Computed values

## SnGe$_{4}$SSe$_{4}$ [No. 160], uniaxial ε_[0001] = -3%, ε$_{⊥}$ = 0
SG4 results
remark: doubtful: it relaxed to a cell whose proportions differ from the given one's by over 8%
strain energy E$_{s}$: 4.585 meV/atom
uniaxial stress (tension positive): -2.289 GPa

## ZrPdAuAl [Imm2]
r²SCAN+SOC results
DOS near E$_{F}$ (about ±0.4 eV): 0.432 states/eV per atom

## AgPt$_{2}$LaSi$_{2}$ [No. 164]
DFT (PBEsol) results
DOS near E$_{F}$ (about ±0.2 eV): 0.549 states/eV per atom
Voigt–Reuss–Hill shear modulus: 42.11 GPa
Young's modulus (Voigt–Reuss–Hill average): 114.6 GPa
single-crystal elastic constant C11: 228.6 GPa
single-crystal elastic constant C12: 121.5 GPa
single-crystal elastic constant C13: 102.3 GPa

## CdBa$_{2}$H$_{6}$ [No. 164]
SevenNet-0 (machine-learned potential) results
remark: without LO-TO splitting
highest phonon wavenumber at q = 0 (without LO–TO splitting): 1104 cm-1

## MnNb$_{2}$Zr [No. 71]
MACE-MPA-0 (machine-learned potential) results
remark: without LO-TO splitting
highest phonon wavenumber at q = 0 (without LO–TO splitting): 209 cm-1

## Sr$_{4}$P$_{2}$ClBr [No. 10]
GAM results
cell volume per atom: 32.0 Å3/atom

## Cs2GeCl5Br [I4mm], +1.6% uniaxial strain along [110], other dimensions held
PBEsol+D3 results
calculated VBM–CBM gap: 1.28 eV

## Ga$_{3}$BSb$_{4}$ [No. 115]
DFT (PBEsol) results
lowest zone-center optical phonon frequency (negative if imaginary): 44.29 cm-1

## AgAl2AsSe2 [I-4m2]
optB88-vdW results
cell volume per atom: 24.9 Å3/atom

## AgZn$_{5}$ [No. 123], in the Au$_{5}$Ag lattice
DFT (r2SCAN) results
average nearest-neighbor distance: 2.873 Å
average distance from the Zn site to its 12 nearest neighbors: 2.903 Å

## AcLaLi$_{4}$K$_{2}$As$_{4}$ [No. 12]
DFT (PBEsol) results
remark: doubtful
average ε$_{∞}$: 9.389
static refractive index n(0) averaged over directions: 3.064

## GaIn$_{2}$N$_{2}$As [No. 156]
hybrid DFT (HSE06) results
cell volume per atom: 17.7 Å3/atom

## In$_{2}$SrO$_{4}$ [No. 62], ε$_{biax}$ = +1.6% in the (001) plane, all other strains zero
r²SCAN+D3(BJ) results
average ε$_{∞}$: 4.246
static refractive index n(0) averaged over directions: 2.061

## Sn3NO4F3 [R3]
vdW-DF2 results
calculated VBM–CBM gap: 2.13 eV

## Ga$_{2}$In$_{2}$AlAs$_{5}$ [No. 8]
PET-OMAD-S (machine-learned potential) results
bulk modulus B: 59 GPa

## GaSc$_{2}$YO [No. 123]
DFT (PBEsol) results
single-crystal elastic constant C33: 209.8 GPa
single-crystal elastic constant C44: 50.97 GPa
orientationally averaged unscreened plasma frequency: 3.834 eV
in-plane Drude plasma frequency: 3.765 eV
Drude ħω_p (c-axis component): 3.967 eV
product of resistivity and electron mean free path, averaged over directions: 13.38 10⁻¹⁶ Ω m²